Computed values

| Compound | Case | Theory | Theoretical band gap [eV] |
|---|---|---|---|
| TaWMoS6 | sheet, +2.4% biaxial strain in its plane | GGA-PBEsol | 0.00 |